the aqueous cleavage of the Si-N bond of Si(NHSiH3)2F-NHSiH3 (a cluster model of silicon nitride) by H2O2 (keeping its O-O bond), 3 further explicit waters, etchant at 1 mol/L, associative path by ωB97M-V/SMD//B3LYP-D4 (remark: this method missed its lab check) -> electronic energy of the silicon–nitrogen bond cleavage transition state (TS3) referenced to the infinitely separated reactants -21.8 kJ mol⁻¹, product complex (PC) electronic energy relative to infinitely separated reactants -68.7 kJ mol⁻¹
amorphous In-Ga-Zn oxide (In:Ga:Zn = 2:2:1), In atom (bonded to 5 O; 3.48 Å from the defect) at interstitial H (charge -1; as H on metal; nearest metals Ga at 1.8 Å, In at 2.0 Å, In at 2.7 Å, In at 3.0 Å and Ga at 3.0 Å) by HSE06 on r2SCAN geometries (remark: such values missed their lab check, which had only other elements; a learned potential made the glass; usually not the lowest form at this charge) -> C_Q (e²qQ/h) of ¹¹⁵In 133 MHz
isolated neutral Si–Ti diatomic system, most stable electronic state found within the spin-unrestricted approach by scalar-relativistic r2SCAN (remark: spin-contaminated, so the true ground state's may differ) -> net unpaired electron count at an internuclear distance of 0.3 Å 2, net unpaired electron count at an internuclear distance of 0.9 Å 2
gaseous FeBr(CO)3⁺, quintet, cation of: bromotricarbonyliron by ωB97M-V//ωB97X-D3(BJ) -> electronic energy difference (triplet minus quintet) 0.43 eV